Ti6W3Co2Ni in Cmmm, no. 65 / DFT (PBEsol) / V/N 14 Å³ per atom
RhNi3Pt in Cm, no. 8 / DFT (PBEsol) / spin polarization near E_F -24.13 % / highest spin magnetic moment among all atomic sites 0.655 Bohr magnetons / enthalpy of mixing ΔH_mix from the I4/m end members RhNi4 and RhPt4 -30.48 meV/atom
BaTl2Cr2O8 in R-3m, no. 166, neutral Ba self-interstitial (Ba_{i}), 26-atom cell / r2SCAN+rVV10 / total magnetic moment per cell 2 Bohr magnetons / highest spin magnetic moment among all atomic sites 0.800 Bohr magnetons
ordered In2Si0.75Ge0.25O in C2, no. 5 / DFT (PBEsol) / V/N 21 Å³ per atom